Within r²SCAN with spin–orbit coupling, hexagonal MoWZn₂N₄ (space group P6̄m2) is found to have a valence spin splitting of 0.00 meV and a conduction spin splitting of 42 meV.